## (HF)2(CO2) [Cm]
the Bethe-Salpeter equation for an X-ray absorption spectrum (on r²SCAN's bands) results
X-ray absorption cross section at the first maximum of the oxygen K edge from the Bethe–Salpeter equation: 6.376 Mb

## K2(NO3)I [R3m]
the Bethe-Salpeter equation for an X-ray absorption spectrum (on r²SCAN's bands) results
X-ray absorption cross section at the first maximum of the oxygen K edge from the Bethe–Salpeter equation: 2.444 Mb

## ice XI (H2O)
the Bethe-Salpeter equation for an X-ray absorption spectrum (on r²SCAN's bands) results
X-ray absorption cross section at the first maximum of the oxygen K edge from the Bethe–Salpeter equation: 2.093 Mb

## HOF [P2_12_12_1]
the Bethe-Salpeter equation for an X-ray absorption spectrum (on r²SCAN's bands) results
X-ray absorption cross section at the first maximum of the oxygen K edge from the Bethe–Salpeter equation: 7.198 Mb